Computed values

[r2SCAN+rVV10] Y2O3(111) (bixbyite, Ia-3, fluorinated surface, 3.1 F/nm²), reaction Y(hfac)2* + F* + Hhfac(g) → Y(hfac)3* + HF(g) at a top Y atom (originally bonded to 3 O and 3 F), 1.94 nm² supercell (remark: not checked against measurements; a state may be metastable): ΔE_rxn for the ligand-uptake step = 0.73 eV
[rev-vdW-DF2//r2SCAN+rVV10] bare anatase TiO2 (101) slab, reaction Ti* + CH3OH(g) → Ti(OCH3)* + H* (on O) at a top Ti atom (originally bonded to 5 O), 1.55 nm² supercell (remark: not checked against measurements): ΔE_rxn for the ligand-uptake step = -0.83 eV